Relaxed structures from a DFT study of these cases:
- the reaction Si(OCH3)3* + CH3OH(g) → Si(OCH3)4* + H* (on O) at a top Si atom (originally bonded to 4 O) on amorphous SiO2 with 1.4 free OH per nm²
- the reaction Si(OCH3)4* + 4 H* (on O) → Si vacancy holding 4 H + Si(OCH3)4(g) at a top Si atom (originally bonded to 4 O) on amorphous SiO2 with 1.4 free OH per nm²
- the reaction Si* + 4 CH3OH(g) → Si vacancy holding 4 H + Si(OCH3)4(g) at a top Si atom (originally bonded to 4 O) on amorphous SiO2 with 1.4 free OH per nm²
- a top Si atom (originally bonded to 4 O) carrying 3 OCH3 (the surface has 3 H on its O atoms) on amorphous SiO2 with 1.4 free OH per nm²
- a top Si atom (originally bonded to 4 O) carrying 4 OCH3 (the surface has 4 H on its O atoms) on amorphous SiO2 with 1.4 free OH per nm²

They can include metastable forms and reference structures, such as a clean host or a free molecule. Learned potentials proposed many of the starting structures, and made any amorphous part.

A slab (C4H24O62Si29), relaxed in r2SCAN+rVV10 with the first 34 atoms held:
119
Lattice="12.0481 0 0 -0.1842 12.0409 0 0 0 30" pbc="T T F"
H 6.495 8.504 6
H 1.397 2.37 6.221
H 5.891 4.253 6.189
H 11.44 11.547 6.235
O 0.269 11.591 6.618
O 0.771 2.226 6.933
O 8.161 3.645 7.092
H 10.633 4.226 7.212
Si 6.606 3.958 7.436
Si 6.571 8.685 7.449
Si 0.771 0.764 7.654
O 7.192 10.182 7.744
H 2.94 4.14 7.884
Si 9.444 3.98 8.027
O 5.941 2.668 8.148
O 7.549 7.546 8.092
O 5.076 8.57 8.086
O 2.237 0.405 8.21
O 6.488 5.182 8.481
O 9.145 0.083 8.704
O 11.695 0.874 8.784
O 9.067 5.368 8.81
O 3.884 10.753 8.875
O 9.703 2.679 8.951
Si 7.654 6.183 8.968
Si 7.948 10.878 9.001
Si 3.326 0.06 9.346
Si 10.2 1.178 9.301
Si 4.285 9.267 9.312
O 8.806 9.659 9.647
O 2.968 8.441 9.835
O 6.863 11.426 10.101
O 5.329 9.28 10.562
O 2.308 11.819 10.685
Si 2.966 4.276 9.379
O 4.476 1.141 9.647
Si 5.341 2.493 9.619
O 3.008 5.869 9.586
O 4.344 3.693 10.016
O 1.737 3.629 10.236
O 6.674 2.552 10.508
O 7.346 6.435 10.539
Si 2.882 7.056 10.64
O 10.366 1.042 10.888
Si 9.156 9.469 11.259
O 1.484 6.972 11.416
O 10.628 9.991 11.649
O 9.102 3.189 11.707
O 4.175 7.086 11.651
Si 7.103 11.567 11.692
Si 7.646 2.491 11.769
O 11.725 3.106 11.82
Si 1.269 3.319 11.778
O 9.017 7.923 11.802
Si 5.055 8.445 11.935
O 8.033 0.927 12.01
Si 10.398 2.217 12.013
Si 7.677 7.003 12.015
O 8.053 10.328 12.076
Si 2.013 0.283 12.166
O 2.003 1.926 12.237
H 10.849 6.81 12.519
O 6.469 7.974 12.531
O 0.352 11.756 12.518
O 1.573 4.668 12.689
Si 0.964 6.202 12.749
O 5.815 11.687 12.662
O 11.403 6.059 12.761
O 4.222 9.369 12.923
O 6.794 3.049 12.994
Si 11.292 10.655 12.998
H 4.899 5.86 13.092
O 7.752 5.856 13.158
O 2.887 11.712 13.246
O 10.337 1.525 13.448
O 0.07 9.435 13.714
O 5.182 5.558 13.961
O 1.461 7.163 13.984
Si 3.623 10.448 13.958
O 10.118 11.21 13.964
H 3.417 3.127 14.247
Si 6.07 11.969 14.286
Si 9.32 0.545 14.388
Si 6.728 5.55 14.444
O 7.67 11.678 14.515
Si 7.061 2.653 14.555
H 10.941 3.999 14.62
Si 1.181 8.659 14.61
O 5.956 1.453 14.813
O 2.513 9.586 14.775
O 8.487 2.003 14.854
O 4.866 11.012 14.883
O 1.619 2.878 15.2
C 2.949 3.422 15.185
O 6.957 4.125 15.234
H 2.905 4.509 15.236
H 6.86 7.561 15.385
O 7.042 6.644 15.603
C 10.82 4.062 15.701
H 9.772 4.217 15.945
H 2.539 0.183 16.037
O 10.064 0.583 16.003
H 3.54 3.038 16.018
H 10.919 0.112 16.064
H 11.421 4.886 16.092
O 0.664 8.499 16.144
H 10.324 1.549 16.203
O 11.233 2.823 16.317
H -0.086 7.923 16.294
Si 0.772 2.413 16.475
O 0.628 0.783 16.617
C 1.817 0.006 16.837
H 1.354 10.996 16.845
H 2.273 0.27 17.794
O 1.447 3.064 17.795
C 0.938 2.869 19.11
H 11.945 3.194 19.18
H 0.999 1.817 19.403
H 1.542 3.462 19.793

A slab (C4H24O62Si29), relaxed in r2SCAN+rVV10 with the first 34 atoms held:
119
Lattice="12.0481 0 0 -0.1842 12.0409 0 0 0 30" pbc="T T F"
H 6.495 8.504 6
H 1.397 2.37 6.221
H 5.891 4.253 6.189
H 11.44 11.547 6.235
O 0.269 11.591 6.618
O 0.771 2.226 6.933
O 8.161 3.645 7.092
H 10.633 4.226 7.212
Si 6.606 3.958 7.436
Si 6.571 8.685 7.449
Si 0.771 0.764 7.654
O 7.192 10.182 7.744
H 2.94 4.14 7.884
Si 9.444 3.98 8.027
O 5.941 2.668 8.148
O 7.549 7.546 8.092
O 5.076 8.57 8.086
O 2.237 0.405 8.21
O 6.488 5.182 8.481
O 9.145 0.083 8.704
O 11.695 0.874 8.784
O 9.067 5.368 8.81
O 3.884 10.753 8.875
O 9.703 2.679 8.951
Si 7.654 6.183 8.968
Si 7.948 10.878 9.001
Si 3.326 0.06 9.346
Si 10.2 1.178 9.301
Si 4.285 9.267 9.312
O 8.806 9.659 9.647
O 2.968 8.441 9.835
O 6.863 11.426 10.101
O 5.329 9.28 10.562
O 2.308 11.819 10.685
Si 2.969 4.287 9.381
Si 5.342 2.497 9.623
O 3.015 5.878 9.589
O 4.478 1.142 9.65
O 4.341 3.693 10.012
O 1.742 3.651 10.255
O 6.665 2.576 10.532
O 7.338 6.436 10.53
Si 2.876 7.061 10.651
O 10.387 1.039 10.885
Si 9.163 9.479 11.253
O 1.46 6.942 11.409
O 10.644 9.989 11.628
O 9.129 3.186 11.716
O 4.141 7.115 11.678
Si 7.114 11.58 11.691
Si 7.664 2.497 11.773
O 11.735 3.107 11.834
Si 1.278 3.324 11.792
O 9.025 7.931 11.779
Si 5.061 8.436 11.941
O 8.062 0.933 11.979
Si 10.417 2.202 12.019
Si 7.686 7.007 11.992
O 8.06 10.335 12.076
Si 2.026 0.288 12.166
O 2.013 1.931 12.247
H 10.894 6.801 12.428
O 6.478 7.952 12.534
O 0.368 11.757 12.512
O 1.568 4.66 12.732
O 5.84 11.741 12.678
Si 0.991 6.206 12.779
O 11.411 6.122 12.88
O 4.292 9.401 12.949
O 6.864 3.041 13.036
Si 11.322 10.637 12.975
O 7.863 5.839 13.088
O 2.908 11.727 13.244
O 10.372 1.489 13.447
O 0.122 9.418 13.667
O 1.534 7.17 13.987
Si 3.66 10.476 13.963
O 10.149 11.168 13.952
Si 6.11 12.013 14.302
Si 9.374 0.515 14.409
H 9.934 5.852 14.53
O 7.705 11.682 14.506
Si 7.184 2.674 14.588
H 3.172 3.73 14.565
Si 1.223 8.669 14.596
H 3.529 1.999 14.738
Si 7.743 5.617 14.721
O 2.548 9.604 14.774
O 6.051 1.497 14.87
O 8.588 1.98 14.911
O 4.885 11.077 14.896
H 6.702 7.563 15.031
H 11.021 3.766 15.138
C 3.071 2.863 15.216
O 7.17 4.167 15.239
O 9.275 5.846 15.238
O 1.67 2.62 15.409
O 6.712 6.671 15.385
O 10.113 0.42 16.022
H 10.648 11.809 16.048
O 0.668 8.513 16.117
H 3.567 3.064 16.168
C 10.952 3.723 16.224
H -0.091 7.94 16.245
H 10.542 1.312 16.339
H 9.917 3.825 16.528
H 2.652 11.896 16.496
Si 0.969 2.049 16.732
O 11.415 2.434 16.679
H 11.555 4.512 16.675
O 0.853 0.425 16.845
H 1.562 10.638 17.11
C 1.829 11.688 17.184
O 1.708 2.696 18.02
H 2.155 11.915 18.201
C 1.262 2.491 19.356
H 0.279 2.943 19.51
H 1.2 1.426 19.597
H 1.98 2.964 20.024

A slab (C4H24O62Si29), relaxed in r2SCAN+rVV10 with the first 34 atoms held:
119
Lattice="12.0481 0 0 -0.1842 12.0409 0 0 0 30" pbc="T T F"
H 6.495 8.504 6
H 1.397 2.37 6.221
H 5.891 4.253 6.189
H 11.44 11.547 6.235
O 0.269 11.591 6.618
O 0.771 2.226 6.933
O 8.161 3.645 7.092
H 10.633 4.226 7.212
Si 6.606 3.958 7.436
Si 6.571 8.685 7.449
Si 0.771 0.764 7.654
O 7.192 10.182 7.744
H 2.94 4.14 7.884
Si 9.444 3.98 8.027
O 5.941 2.668 8.148
O 7.549 7.546 8.092
O 5.076 8.57 8.086
O 2.237 0.405 8.21
O 6.488 5.182 8.481
O 9.145 0.083 8.704
O 11.695 0.874 8.784
O 9.067 5.368 8.81
O 3.884 10.753 8.875
O 9.703 2.679 8.951
Si 7.654 6.183 8.968
Si 7.948 10.878 9.001
Si 3.326 0.06 9.346
Si 10.2 1.178 9.301
Si 4.285 9.267 9.312
O 8.806 9.659 9.647
O 2.968 8.441 9.835
O 6.863 11.426 10.101
O 5.329 9.28 10.562
O 2.308 11.819 10.685
Si 2.968 4.278 9.377
O 4.475 1.142 9.649
Si 5.34 2.495 9.62
O 3.003 5.87 9.576
O 4.346 3.696 10.013
O 1.745 3.623 10.24
O 6.672 2.555 10.513
O 7.36 6.413 10.549
Si 2.877 7.054 10.637
O 10.368 1.041 10.888
Si 9.159 9.476 11.257
O 1.466 6.958 11.396
O 10.635 9.989 11.648
O 9.11 3.192 11.705
O 4.154 7.092 11.651
Si 7.106 11.574 11.691
Si 7.65 2.499 11.769
O 11.732 3.104 11.815
Si 1.277 3.317 11.781
O 9.019 7.931 11.794
Si 5.052 8.424 11.925
O 8.036 0.934 12.008
Si 10.405 2.218 12.011
Si 7.689 6.997 12.016
O 8.056 10.335 12.076
Si 2.017 0.281 12.165
O 2.007 1.923 12.251
H 10.869 6.797 12.471
O 6.468 7.951 12.527
O 0.356 11.755 12.517
O 1.581 4.663 12.694
Si 0.979 6.198 12.747
O 5.82 11.7 12.666
O 11.415 6.076 12.804
O 4.268 9.362 12.946
O 6.814 3.068 13.001
Si 11.295 10.656 12.996
O 7.855 5.889 13.188
O 2.894 11.704 13.241
O 10.346 1.525 13.447
O 0.075 9.446 13.728
O 1.517 7.166 13.962
Si 3.639 10.446 13.955
O 10.119 11.209 13.956
Si 6.079 11.983 14.288
Si 9.33 0.549 14.389
H 5.852 7.294 14.532
O 7.677 11.689 14.515
Si 7.087 2.667 14.555
H 3.211 4.128 14.623
Si 1.186 8.65 14.591
H 3.538 2.383 14.684
Si 7.318 5.649 14.743
O 5.976 1.472 14.815
H 10.742 3.97 14.815
O 2.526 9.575 14.766
O 8.509 2.007 14.861
O 4.867 11.036 14.888
O 5.922 6.442 14.971
C 3.059 3.216 15.197
O 6.983 4.129 15.249
O 1.646 2.975 15.279
H 9.115 6.823 15.381
O 8.528 6.142 15.716
C 10.822 4.004 15.901
H 10.889 0.004 16.036
O 10.087 0.555 15.998
H 2.703 0.158 16.113
O 0.539 8.445 16.071
H 10.423 1.501 16.216
H 3.494 3.337 16.19
H 11.512 4.797 16.195
H 9.846 4.184 16.339
O 11.301 2.731 16.39
Si 0.848 2.365 16.526
O 0.753 0.73 16.591
H 0.958 7.801 16.644
H 1.487 10.955 16.848
C 1.753 12.009 16.868
H 2.339 0.227 17.851
O 1.514 2.959 17.881
C 1.023 2.651 19.181
H 0.804 1.585 19.286
H 0.113 3.219 19.391
H 1.79 2.927 19.904
